Computed values

Pb2Rb2CsF7 in C2/m, no. 12 was studied in r2SCAN shifted to the HSE06 gap+SOC, where its direct absorption onset at α = 1 μm⁻¹ equals 3.85 eV, its calculated onset energy in excess of the band gap E_g equals 0.02 eV, its direct absorption onset at α = 10 μm⁻¹ equals 4.96 eV, its direct optical absorption coefficient α at λ = 589 nm equals 0.00 per μm and its limiting efficiency of a 0.5-micrometre-thick solar cell based on the direct absorption spectrum equals 0.2 %. Within r2SCAN+rVV10 shifted to the HSE06 gap, C14H16MnN2O6 in P21/c, no. 14 is found to have a direct absorption onset at α = 1 μm⁻¹ of 3.38 eV, a calculated onset energy in excess of the band gap E_g of 0.09 eV, a direct absorption onset at α = 10 μm⁻¹ of 5.45 eV, a direct optical absorption coefficient α at λ = 589 nm of 0.00 per μm and a limiting efficiency of a 0.5-micrometre-thick solar cell based on the direct absorption spectrum of 1.6 %.